DFT results

## Si(100)-(2×1), with one Cl on each dimer atom, etch step (*O)2(*SiCl)SiCl + HCl(g) → (*O)(*SiCl)SiCl2 + *OH (HCl breaking the Si-O back bond; O inserted in two of its back bonds), 1.18 nm² cell
HSE06-D3(BJ)//r²SCAN+rVV10 results
remark: not checked against measurements
adsorption energy before reaction (negative if bound): -0.17 eV
reaction energy (from the separated reactants to the product): 0.31 eV

## F-covered amorphous SiO$_2$ (4.1 F atoms/nm²), ligand transfer F* + Al(CH3)3 → CH3* + AlF(CH3)2, which hands CH3 to a top Si atom (originally bonded to 3 O and 1 F), periodic surface cell, 1.45 nm² in area
r²SCAN+rVV10 results
remark: not checked against measurements; one patch of a glass that a learned potential made
adsorption energy before reaction (negative if bound): -0.64 eV
reaction energy (from the separated reactants to the separated products): -0.70 eV
reaction energy (from the separated reactants to the adsorbed products, before desorption): -1.39 eV
desorption energy of the gaseous product: 0.70 eV